trigonal Al₈As₃P₄Sb in P3m1, no. 156; GFN1-xTB (tight binding) (remark: without LO-TO splitting); ω_max(Γ): 464 cm-1
tetragonal AgIn₆Sb in P4/mmm, no. 123; MACE-MPA-0 (machine-learned potential) (remark: doubtful: it relaxed to a cell whose proportions differ from the given one's by over 8%; without LO-TO splitting); ω_max(Γ): 104 cm-1
orthorhombic Fe₅GePd₆ in Immm, no. 71; PET-OMat-S (machine-learned potential) (remark: without LO-TO splitting); ω_max(Γ): 229 cm-1
monoclinic C₆F₄S₄ in P2₁/c, no. 14; rVV10 (remark: without LO-TO splitting); ω_max(Γ): 1655 cm-1
tetragonal CoGe₄Hf₄Ni₃ in I4̄2m, no. 121; PET-OMat-S (machine-learned potential) (remark: without LO-TO splitting); ω_max(Γ): 261 cm-1
monoclinic GaKS₂ in C2, no. 5; PET-MAD-S 1.6 (machine-learned potential) (remark: without LO-TO splitting); ω_max(Γ): 399 cm-1
hexagonal PtSc₆Te₂ in P6̄2m, no. 189; DFT-PBEsol (remark: without LO-TO splitting); ω_max(Γ): 258 cm-1
trigonal Pb₃SeTe₂ in P3̄m1, no. 164; DFT-r2SCAN (remark: without LO-TO splitting); ω_max(Γ): 131 cm-1
cubic Lu₂S₇Zr₂ in Fd3̄m, no. 227; SevenNet-0 (machine-learned potential) (remark: without LO-TO splitting); ω_max(Γ): 376 cm-1
tetragonal Bi₂Ni₉Zn in P4/mmm, no. 123; DFT-PBEsol (remark: without LO-TO splitting); ω_max(Γ): 265 cm-1
monoclinic Bi₂Pd₂SbSn in Cm, no. 8; PET-MAD-S 1.6 (machine-learned potential) (remark: doubtful: it relaxed to a cell whose proportions differ from the given one's by over 8%; without LO-TO splitting); ω_max(Γ): 168 cm-1
tetragonal ordered HgS₀.₄Te₀.₆ in I4̄m2, no. 119; DFT-PBEsol (remark: without LO-TO splitting); ω_max(Γ): 226 cm-1
Li2YScSe4 in P2/m; DFT-PBEsol (remark: without LO-TO splitting); ω_max(Γ): 302 cm-1
La4WAs2Te in P2/m; DFT-PBEsol (remark: without LO-TO splitting); ω_max(Γ): 179 cm-1
InTe, ultrathin sheet; DFT-r2SCAN (remark: without LO-TO splitting); ω_max(Γ): 204 cm-1
cubic CaCl₆K₂Pb in Fm3̄m, no. 225; DFT-PBEsol (remark: without LO-TO splitting); ω_max(Γ): 280 cm-1
trigonal C₂In₂TiZr₃ in P3m1, no. 156; DFT-PBEsol (remark: without LO-TO splitting); ω_max(Γ): 602 cm-1
Mg6SnAl in P4/mmm; SevenNet-l3i5 (machine-learned potential) (remark: without LO-TO splitting); ω_max(Γ): 211 cm-1
rhombohedral Cr₄V₃ in R3̄, no. 148; MACE-MPA-0 (machine-learned potential) (remark: without LO-TO splitting); ω_max(Γ): 323 cm-1
orthorhombic AuCsHgO₂ in Cmme, no. 67; MACE-MPA-0 (machine-learned potential) (remark: without LO-TO splitting); ω_max(Γ): 435 cm-1
trigonal Co₄Fe₃Pt₃ in P3m1, no. 156; EAM (force field) (remark: without LO-TO splitting); ω_max(Γ): 303 cm-1
tetragonal PtRu₄V₅ in P4/mmm, no. 123; PET-OMat-S (machine-learned potential) (remark: without LO-TO splitting); ω_max(Γ): 209 cm-1
antiperovskite AlCLu₃, on the lattice of Lu3TlC; DFT-PBEsol (remark: without LO-TO splitting); ω_max(Γ): 372 cm-1
triclinic C₃H₆N₈ in P1̄, no. 2, at 2 GPa; PET-OMAD-S+D3(BJ) (machine-learned potential) (remark: without LO-TO splitting); ω_max(Γ): 3341 cm-1